First-principles data

[r2SCAN meta-GGA] TaNb2W3Mo6 in Immm: Nb-site Vzz = 0.17 ×10²¹ V/m², niobium electric field gradient (EFG) asymmetry parameter = 0.06, Nb quadrupolar coupling magnitude = 1.30 MHz, Nb NQR frequency ν_NQR (highest line) = 0.217 MHz
[r2SCAN meta-GGA] Rb2Cd3(SO4)3(OH)2·2H2O in Cmc21: Rb-site Vzz = 3.37 ×10²¹ V/m², rubidium electric field gradient (EFG) asymmetry parameter = 0.52, Rb quadrupolar coupling magnitude = 10.9 MHz, Rb NQR frequency ν_NQR (highest line) = 5.68 MHz